DFT results

| Formula | Space group | Theory | Result |
|---|---|---|---|
| Pb₅S₄Te | C2/m, No. 12 | HSEsol | computed band gap Eg 0.72 eV |
| ZnHg₂SeTe₂ | P3m1, No. 156 | PBEsol | stiffness matrix element C44 14.74 GPa; polycrystalline Poisson's ratio ν (Hill average) 0.344; longitudinal wave velocity of the polycrystalline aggregate 3.073 km s⁻¹; transverse elastic wave velocity in the polycrystal 1.500 km s⁻¹; Debye temperature (elastic) 160.8 K |
| YBiO₂F₂ | P4̄m2, No. 115 | mBJ | computed minimum direct band gap 4.498 eV |
| BeCdO₂ | I4̄2d, No. 122 | QSGW | computed minimum direct band gap 4.124 eV |